DFT results

- 5-layer stack of BN in Ab Bc Ab Ca Ac stacking, sites labeled bottom to top, uppercase for anions and lowercase for cations: optB86b-vdW (remark: not checked against measurements) mean electrostatic potential at layer 2's atoms minus layer 1's (from the bottom) 156.9 mV, mean electrostatic potential at layer 3's atoms minus layer 2's (from the bottom) -138.7 mV, mean electrostatic potential at layer 4's atoms minus layer 3's (from the bottom) -143.8 mV, mean electrostatic potential at layer 5's atoms minus layer 4's (from the bottom) -26.0 mV